First-principles data

formula  symmetry  functional  formation enthalpy [eV per atom]
FeAsF6  R3  r²SCAN+U  -2.29